Computed values

Q: What does vdW-DF-cx give for tetragonal Mo₂N₂NbSi [P4mm, #99] (remark: doubtful: it includes the strain energy of another functional's geometry)?
A: The E_f is -0.45 eV per atom.

Q: What does GGA-PBEsol give for tetragonal CoMoPd₂ [P4/mmm, #123]?
A: The E_f is 0.11 eV per atom.

Task: estimate the vdW-DF3-opt1 result for tetragonal Pt₇W [I4/mmm, #139].
Answer: E_f -0.16 eV per atom

Task: estimate the HSE result for triclinic Cd₄S₄SeZn [P1, #1].
Answer: E_f -0.77 eV per atom

Task: estimate the GGA-PBEsol result for tetragonal CuNi₃ [I4/mmm, #139].
Answer: E_f 0.03 eV per atom

Q: What does GGA-PBEsol give for tetragonal CdGeO₄Rb₂ [I4̄, #82]?
A: The E_f is -1.63 eV per atom.

Q: What does HSE give for tetragonal ClMnMoS₄ [P4/nmm, #129] (remark: doubtful: it includes the strain energy of another functional's geometry)?
A: The E_f is -0.43 eV per atom.

Q: What does PET-MAD-S 1.6 (machine-learned potential) give for rhombohedral HgLa₂Rh₃ [R3̄m, #166]?
A: The E_f is -0.64 eV per atom.

Task: estimate the SCAN+rVV10 result for trigonal IrNi₂Si₄V₂ [P3m1, #156].
Answer: E_f -0.30 eV per atom

Q: What does GGA-PBEsol give for orthorhombic I₅KNa₄ [Immm, #71]?
A: The E_f is -1.45 eV per atom.

Task: estimate the optPBE-vdW result for rhombohedral Bi₂S₂Te [R3m, #160].
Answer: E_f -0.41 eV per atom

Q: What does r2SCAN+rVV10 give for NaBa4Ta3O12 [Im-3m]?
A: The E_f is -3.24 eV per atom.

Q: What does optB88-vdW give for trigonal C₂Hf₃In₂Zr [P3̄m1, #164] (remark: doubtful: it includes the strain energy of another functional's geometry)?
A: The E_f is -0.77 eV per atom.

Task: estimate the r²SCAN result for monoclinic MnO₆Sr₂W [P2₁/c, #14] (remark: not the ground state).
Answer: E_f -2.79 eV per atom

Task: estimate the SOGGA result for trigonal GeS₇Se₃Ti₄ [P3m1, #156] (remark: doubtful: it includes the strain energy of another functional's geometry).
Answer: E_f -1.06 eV per atom

Task: estimate the SevenNet-l3i5 (machine-learned potential) result for CaCoGe [P4/nmm] (remark: doubtful: it relaxed to a cell whose proportions differ from the given one's by over 8%).
Answer: E_f -0.51 eV per atom